DFT results

crystal & space group & case & method & remark & result \\
\hline
(100)-oriented AgO6V2 surface & P-1 & 10.4 Å thick film & HSE06 & - & calculated bandgap 1.53 eV \\
AlCu2InTe4 & I-42m & - & r²SCAN & doubtful & me* 0.10 m0 \\
LiScPdSn & F-43m & - & GGA-PBEsol & - & calculated bandgap 0.47 eV \\
(100)-oriented Cd3Se4Sn surface & I-42m & 15.6 Å thick film & AM05 & doubtful: it includes the strain energy of another functional's geometry & surface energy per unit area 0.63 J/m² \\